DFT results

Task: estimate the r2SCAN with HSE06 band edges result for a vacant selenium site in rhombohedral Ga4CdAs4Se (R3m).
Answer: transition level above valence band (0/-1) 0.95 eV and transition level below conduction band (0/-1) 0.16 eV

Task: estimate the DFT-HSE06 result for S vacancy in BaSrGeS4 (P21/m) (site 4f at 0.5 0.01 0.25) (remark: further charges may be stable; By its imaginary polar vibration the perfect crystal would distort at 0 K, and these numbers are for the undistorted form).
Answer: transition level above valence band (+2/0) 1.31 eV and transition level below conduction band (+2/0) 2.23 eV

Task: estimate the DD-RSH-CAM result for an antimony-on-germanium substitution in spinel Mg2GeO4.
Answer: transition level above valence band (+1/0) 5.48 eV, transition level below conduction band (+1/0) 1.73 eV, transition level above valence band (0/-1) 6.18 eV and transition level below conduction band (0/-1) 1.04 eV

Q: What does DFT-HSE06 give for an aluminum interstitial in monoclinic Al2InSb3 (Cc) (remark: further charges may be stable)?
A: The transition level above valence band (+2/+1) is 0.44 eV, the transition level below conduction band (+2/+1) is 1.18 eV, the transition level above valence band (+1/0) is 1.61 eV and the transition level below conduction band (+1/0) is 0.01 eV.